otherwise H-covered Si(001)-2×1, band of the O-H stretch of OH bonded to Ge (one mode per cell) at the reacting site after the step H2O(g) → OH* + H* (at the two atoms of one dimer (bare Ge and bare Ge)), 2.4 nm² cell
functional: rev-vdW-DF2
remark: not checked against measurements; the product may have lower forms
infrared band strength per cell for out-of-plane polarisation: 15 km/mol

Q³ α-cristobalite SiO2(101) surface (4.9 SiOH nm⁻²), band of the O-H stretch of OH bonded to Hf (the 3rd highest in wavenumber of 3 such; one mode per cell) at the reacting site before the step Hf-O-H* + HfCl4 → Hf-O-HfCl3* + HCl (earlier: HfCl4 binds at O-H and loses Cl as HCl, then H2O replaces the grafted group's Cl with OH, releasing HCl (three times)), in-plane cell area of 1.6 nm²
functional: PBEsol
remark: not checked against measurements
infrared band strength per cell for out-of-plane polarisation: 23 km/mol

(0001)-oriented β-Si3N4 with 6.0 NH2 and 6.0 NH surface species per nm², band of the N-H stretch of weakly hydrogen-bonded NH bonded to two Si (one mode per cell) at the reacting site before the step N-H* + Hf(NEtMe)4 → N-Hf(NEtMe)3* + HNEtMe, in-plane cell area of 1.5 nm²
functional: rev-vdW-DF2
remark: not checked against measurements
infrared band strength per cell for out-of-plane polarisation: 12 km/mol

2×1-reconstructed (100) face of germanium with each row consisting of identically oriented OH–Ge–Ge–H dimers, band of the Ge-H stretch of GeH bonded to three Ge (one mode per cell) at the reacting site before the step O-H* + Hf(NMe2)4 → O-Hf(NMe2)3* + HNMe2, in-plane cell area of 1.3 nm²
functional: rev-vdW-DF2
remark: not checked against measurements
infrared band strength per cell for out-of-plane polarisation: 19 km/mol

HfO2(-111) (monoclinic, hydroxylated, terminal OH 2.3/nm², bridging OH 2.3/nm²), band of the bend of OH bonded to two Hf (the lower in wavenumber of 2 such; 2 modes per cell) at the reacting site before the step OH* + EtSH → SEt* + H2O, in-plane cell area of 1.3 nm²
functional: rev-vdW-DF2
remark: not checked against measurements
infrared band strength per cell for out-of-plane polarisation: 49 km/mol

hydroxylated wurtzite ZnO(0001), with 5.6 bridging OH per nm², band of the antisymmetric deformation of CH3 bonded to Si (6 modes per cell) at the reacting site after the step O-H* + SiMe3(NMe2) → O-SiMe3* + HNMe2, 1.1 nm² cell
functional: rev-vdW-DF2
remark: not checked against measurements; the slab has an unscreened polarization field; the product may have lower forms
infrared band strength per cell for out-of-plane polarisation: 4.6 km/mol

amorphous Si2N2O with 1.7 NH2, 3.4 OH and 3.4 NH per nm², band of the antisymmetric Si-N stretch of NH bonded to two Si (mixed with the Si-O stretch of OH bonded to Si; 2 modes per cell), 1.2 nm² cell
functional: r2SCAN+rVV10
remark: not checked against measurements; one small patch, and a learned potential made the glass
infrared band strength per cell for out-of-plane polarisation: 57 km/mol

ZrO2(-111) (monoclinic, hydroxylated, 4.5 bridging OH/nm²), band of the bend of OH bonded to two Zr (the 2nd highest in wavenumber of 4 such; one mode per cell) at the reacting site after the step O-H* + MoO2Cl2 → O-MoO2Cl* + HCl, in-plane cell area of 1.3 nm²
functional: rev-vdW-DF2
remark: not checked against measurements; the product may have lower forms
infrared band strength per cell for out-of-plane polarisation: 1.8 km/mol